Simulation summary

PBEsol+D3(BJ) gives GaAlP2 (space group R3m) an E_f of -0.43 eV/atom. r2SCAN gives Zr₃CuZn₂ (space group No. 99) an E_f of -0.18 eV/atom. r2SCAN predicts that TaSn (space group P6/mmm) has an E_f of 0.02 eV/atom. SCAN gives Rh3AsP (space group I212121) (remark: doubtful: it includes the strain energy of another functional's geometry) an E_f of -0.64 eV/atom. LDA gives ordered GaP₀.₄As₀.₄Sb₀.₂ (space group No. 160) an E_f of -0.29 eV/atom. LDA predicts that SrYZn (space group No. 139) (remark: doubtful: it includes the strain energy of another functional's geometry) has an E_f of -0.08 eV/atom. r2SCAN predicts that K₂NbO₃F (space group No. 107) has an E_f of -2.83 eV/atom. HSE06 gives Hf₃ZrCN₃ (space group No. 107) (remark: doubtful: it includes the strain energy of another functional's geometry) an E_f of -1.66 eV/atom.